Computed values

HSE06-D3(BJ)//r2SCAN+rVV10 gives the reaction Si2H6(g) → Si2H5* + H* (dissociative adsorption) at the two atoms of one dimer (bare Si and bare Si) on biaxially strained (+1.5%) clean Si(001)-(2×1) (cell cross-section 2.44 nm² parallel to the surface) (remark: r2SCAN+rVV10 missed its lab check on barriers) an activation barrier (from the adsorbed state) of 0.22 eV, a transition-state energy (relative to the separated reactants) of -0.60 eV, a reverse barrier of 2.10 eV and an overall barrier (largest rise from any state to a later one) of 0.22 eV.
ωB97M-V//r2SCAN+rVV10 predicts that the reaction F* + aniline → NHPh* + HF on a-SiO2 (F coverage: 4.1 nm⁻²) (cell footprint 1.45 nm²) (remark: r2SCAN+rVV10 missed its lab check on barriers; one patch of a glass that a learned potential made; the slab has a lower form) has an activation barrier (from the adsorbed state) of 1.51 eV and a transition-state energy (relative to the separated reactants) of 0.73 eV.
r2SCAN+rVV10 predicts that the reaction Ru(dmbd)(CO)3 → Ru(CO)3* + dmbd* (Ru(dmbd)(CO)3 = tricarbonyl(2,3-dimethylbutadiene)ruthenium) at a full inhibitor layer of butanal (bound by butanal → C4H7O* + ½ H2; 5.6 per nm²), less one molecule per cell, on bare TiN(100) (1.78 nm² cell) (remark: not checked against measurements; from a constrained structure, not a true saddle; its electronic state is in doubt; the inhibitors move aside, over an unknown barrier) has an activation barrier (from the adsorbed state) of 4.20 eV.
ωB97M-V//r2SCAN+rVV10 gives the reaction GeH4 → GeH3* + H* (with the H going to the surface's O) on amorphous Al2O3 with 7.2 OH/nm² (cell footprint 1.11 nm²) (remark: r2SCAN+rVV10 missed its lab check on barriers; includes a surface proton's move; one patch of a glass that a learned potential made; the slab has a lower form) an activation barrier (from the adsorbed state) of 1.81 eV.
HSE06-D3(BJ)//r2SCAN+rVV10 gives the reaction N-Hf(NEtMe)3* + NH3 → N-Hf(NH2)(NEtMe)2* + HNEtMe (co-reactant's ligand exchange; following N-H* + Hf(NEtMe)4 → N-Hf(NEtMe)3* + HNEtMe; the grafted Hf is bonded to one NH and one NH2 of the surface) on (0001) surface of β-Si3N4 covered by 6.0 NH2 and 6.0 NH per nm² (cell cross-section 1.50 nm² parallel to the surface) (remark: r2SCAN+rVV10 missed its lab check on barriers) an activation barrier (from the adsorbed state) of 1.02 eV, a transition-state energy (relative to the separated reactants) of 0.31 eV and a reverse barrier (from the adsorbed products) of 0.31 eV.
RPBE//r2SCAN+rVV10 gives the reaction PH2* → PH* + H* (decomposition of an adsorbed fragment; the group's H moves to a surface Si atom that is two bonds from its site) at two neighbouring top atoms (Si-PH2 and bare Si) on otherwise H-covered 4H-SiC(0001) (cell cross-section 0.98 nm² parallel to the surface) (remark: r2SCAN+rVV10 missed its lab check on barriers) an activation barrier of 0.35 eV and a reverse barrier of 0.60 eV.
rev-vdW-DF2//r2SCAN+rVV10 gives the reaction MoCp2H2 → MoH(C5H5)2* + H* (MoCp2H2 = bis(cyclopentadienyl)dihydridomolybdenum) on amorphous TiO2 with 4.1 OH/nm² (cell footprint 1.46 nm²) (remark: r2SCAN+rVV10 missed its lab check on barriers; one patch of a glass that a learned potential made) an activation barrier (from the adsorbed state) of 1.89 eV and a transition-state energy (relative to the separated reactants) of 0.69 eV.
RPBE//r2SCAN+rVV10 gives the reaction CH3* + H* → CH4(g) (recombinative desorption) at two neighbouring top atoms (Ga-CH3 and Ga-H) on GaN (0001) (otherwise H-covered, in-plane strain: −1.5%) (75% H coverage of the top-layer atoms, lateral cell area 1.02 nm²) (remark: r2SCAN+rVV10 missed its lab check on barriers) an activation barrier of 2.36 eV and a reverse barrier (from the adsorbed products) of 0.64 eV.